First-principles data

formula; system; theory; result
gaseous TiCl(OH)3; name: chlorotrihydroxotitanium; ωB97X-D3(BJ); "distance between Ti and Cl 2.223 Å; central atom–ligand distance d(Ti–O) 1.783 Å; chlorine–titanium–oxygen angle 109 °; smallest ∠(O–Ti–O) 109 °; largest ∠O–Ti–O 110 °"
the gas-phase ligand exchange TiI4 + SiH2Cl2 → TiClI3 + SiH2ClI; -; ωB97X-D3(BJ); "Ti-Cl distance (new bond, first product) 2.15 Å; MBO(Ti–Cl) for the new bond in the first product 1.23; Hirshfeld partial charge on the Ti atom of the first product 0.23 e; Si-I bond length in the second product (bond formed by the reaction) 2.41 Å; Si-I Mayer BO (bond formed, product 2) 1.18; Hirshfeld charge on Si in the second product 0.30 e"
intermediate of the gas-phase insertion Ti(N(CH3)2)2Cl2 + SiH2 → Ti(N(CH3)2)2(SiH2Cl)Cl; singlet, with both the old and the new bonds, off the path; ωB97X-D3(BJ); "Ti-Cl bond length (bond that breaks during the reaction) 2.48 Å; Mayer bond order of the reaction's scissile Ti–Cl bond 0.54; r(Ti–Si) for the bond made in the reaction 2.78 Å; bond order (Mayer) of the Ti–Si bond formed on going from reactants to products 0.40; r(Si–Cl) for the bond made in the reaction 2.27 Å; bond order (Mayer) of the Si–Cl bond formed on going from reactants to products 0.71"
gas-phase silyl-transfer TS leading from the reactants TiCl4 and SiH4 to the products Ti(SiH3)Cl3 and HCl; singlet path; ωB97X-D3(BJ); "length of the breaking Ti–Cl bond 2.52 Å; MBO(Ti–Cl) for the breaking bond 0.58; length of the breaking H–Si bond 1.97 Å; MBO(H–Si) for the breaking bond 0.17; r_Ti–Si (forming bond) 2.66 Å; Mayer bond order (MBO) of the Ti–Si bond being formed 0.77"
gas-phase formation of Ti(SiCl3)Cl3 and SiCl4 from TiCl4 and Si2Cl6 by silylation; -; ωB97X-D3(BJ); "Ti–Cl bond distance (reacting bond, first reactant) 2.16 Å; Mayer's bond order for the reacting titanium-chlorine bond in the first-listed reactant 1.20; Ti partial charge in the first reactant (Hirshfeld scheme) 0.42 e; reactive silicon–silicon bond length in the second reactant 2.31 Å; Mayer bond order (MBO) of the second reactant's reacting Si–Si bond 0.90; Si Hirshfeld charge (reaction site, second reactant) 0.24 e"
gaseous TiClI⁺; doublet, cation of: chloroiodotitanium; ωB97X-D3(BJ); "distance between Ti and Cl 2.123 Å; distance between Ti and I 2.452 Å; chlorine–titanium–iodine angle 122 °"
gaseous TiCl3(OiPr); name: trichloro(isopropoxo)titanium; ωB97X-D3(BJ); "central atom–ligand distance d(Ti–Cl) 2.187 Å; distance between Ti and O 1.712 Å; smallest ∠(Cl–Ti–Cl) 109 °; largest ∠Cl–Ti–Cl 111 °; narrowest Cl–Ti–O angle 108 °; θ_max(Cl–Ti–O) 110 °"
gas-phase ligand-exchange reaction TiCl4 + Zn(C2H5)2 → Ti(C2H5)Cl3 + Zn(C2H5)Cl; -; ωB97X-D3(BJ); "Ti–Cl bond distance (reacting bond, first reactant) 2.16 Å; Mayer's bond order for the reacting titanium-chlorine bond in the first-listed reactant 1.20; Ti partial charge in the first reactant (Hirshfeld scheme) 0.42 e; Zn–C bond length (reacting bond, second reactant) 1.96 Å; Mayer bond index for the Zn-C bond that reacts in the second reactant 0.97; Zn Hirshfeld charge (reactant 2) 0.48 e"